Simulation summary

Crystal; Symmetry; observed; Functional; Result
tetragonal BiCuOS; P4/nmm; band gap 1.07 eV (approximate); hybrid DFT (HSE06); theoretical direct band gap 1.55 eV
triclinic copper niobium bromide (CuNbBr6); P1; -; hybrid DFT (HSE06); theoretical direct band gap 2.14 eV
cubic ZrAuGa intermetallic; F-43m; -; hybrid DFT (HSE06); "theoretical direct band gap 1.01 eV; mass density 9.70 g/cm^3"
wurtsalt ZnZrN2; P3m1; -; hybrid DFT (HSE06); theoretical direct band gap 3.94 eV
CaLuO2(NO2); Cmm2; -; hybrid DFT (HSE06); "theoretical direct band gap 3.43 eV; mass density 4.81 g/cm^3; decomposition energy ΔEd (compound minus competing phases) 133 meV atom⁻¹"
CuTeI; P41; CuTeI (I41/amd): optical gap 1.4 eV (single crystal, 298 K, spectral reflectance); hybrid DFT (HSE06); theoretical direct band gap 1.45 eV
monoclinic K2Cu2Cd(CN)6; Cm; -; DFT (r2SCAN); theoretical direct band gap 3.10 eV
monoclinic beryllium fluoride (BeF2); C2/c; -; hybrid DFT (HSE06); theoretical direct band gap 10.97 eV